DFT results

compound  space group  case  theory  remark  lowest eigenvalue of the elastic dipole tensor in charge state -1, with the Fermi level at the VBM (positive for lattice expansion) [eV]  intermediate principal value of the elastic dipole tensor (positive = expansive) for charge state -1, Fermi level at the VBM [eV]  largest principal value of the elastic dipole tensor in charge state -1 with the Fermi level at the VBM (positive for lattice expansion) [eV]
zinc-blende SiGe  F-43m  Au_{i}, an ordered alloy, in the lowest form on its migration path  DFT (PBEsol)  a rival form or path lies close; not checked against measurements  5.9  5.9  14.3